DD-r²SCAN gives the C(Si)–Sn(Si) pair in α-quartz SiO2 (most favourable atomic arrangement for each defect charge) (remark: the supercell may bias an open shell's anisotropy; not checked against measurements) a gradient of formation energy against tensile biaxial strain, (001) plane, charge +1, p-type limit (E_F at VBM) of 29 meV/%, a strain derivative of the defect formation energy for uniaxial stress along [100] (tensile strain positive), charge state +1, E_F at the VBM, minimum over defect orientations of -32 meV/% and a maximum strain derivative of the defect formation energy over orientations, uniaxial tension along [100], charge state +1, Fermi level at the VBM of 89 meV/%.